First-principles data

compound & symmetry & experiment & method & remark & result \\
\hline
Ca2AuSb & Fm-3m & - & r2SCAN+rVV10 & - & computed band gap 0.5 eV \\
molybdenum monoboride & Pnma & MoB (phase not stated): band gap 0 eV (a metal, no gap) & DFT (r2SCAN) & - & computed band gap 0.0 eV \\
LiGaB2O5 & P1 & - & DFT (r2SCAN) & - & volume 13 Å³/atom \\
EuMgF4 & Cmcm & - & DFT (r2SCAN) & the magnetic order is undecided & magnetic moment 1.2 μB/atom \\